HSE06 run on La₂ZrN₂Se₂ (I4/mmm, #139) finished: volume per atom = 20.1 Å^3/atom
HSE06+D3(BJ) run on Bi4Ge3O12 (I4/mmm), +3% uniaxial strain along [110] finished: calculated band gap = 2.35 eV; vs measured: unstrained Bi4Ge3O12 (eulytite, I-43d): band gap = 4.1 eV (298 K, approximate value)
r²SCAN run on TiMnFe2Ir2Al2 (Fmm2) (remark: doubtful: the cells may be in different spin or electronic states, so their differences needn't come from the stated change) finished: average DOS within approximately ±0.4 eV of the Fermi level = 0.597 states/eV per atom, electron spin polarization in an energy window around EF = 15.22 %
PBEsol run on KSnAs (P6₃mc, #186), (10-10) in-plane biaxial strain of +1% finished: direction-averaged hole mass mh (harmonic mean) = 0.319 m_0, E(ε) − E(0) = 0.990 meV/atom, direction-averaged in-plane stress σip (positive for tension) = 0.525 GPa
HSE06 run on FeI₃ (C2/m, #12) finished: net spin moment = 1.25 μB per atom
r²SCAN run on MgHf₅ (P-62m, #189), constrained to the MgAg₅ lattice finished: average DOS within approximately ±0.2 eV of the Fermi level = 0.725 states/eV per atom
r²SCAN+D3(BJ) run on NbF₄ (I4/mmm, #139), (001) in-plane biaxial strain of +3% finished: a-axis lattice constant = 4.197 Å, cell parameter along the c axis = 7.888 Å, ρ = 4.037 g/cm^3, mean nearest-neighbour distance = 1.960 Å, distance from niobium to the closest atom in its first coordination shell = 1.867 Å, d_max from Nb to its first coordination shell = 2.098 Å; vs measured: unstrained NbF4 (SnF4 type, I4/mmm): a = 4.081 Å; unstrained NbF4 (tetragonal, I4/mmm): density = 4.01 g/cm³ (298 K)
vdW-DF-cx run on HfZrO2Se2 (Pmm2), at 5 GPa finished: volume per atom = 18.9 Å^3/atom
DD-r²SCANH run on Li₂TeF₆ (P-31m, #162), ordered P-31m structure with 67% unlike-atom pairs finished: calculated band gap = 7.41 eV
PBEsol run on Ni₅Pd (P4/mmm, #123) finished: frequency of the lowest Γ-point optical mode (negative values denote imaginary frequencies) = 100.7 cm⁻¹
PBEsol run on PtNi₃Al₄ (Im-3m, #229) finished: compression modulus = 179 GPa
r²SCAN run on TiWNi₂Al₄ (Pmm2, #25) finished: heat of formation = -0.30 eV/atom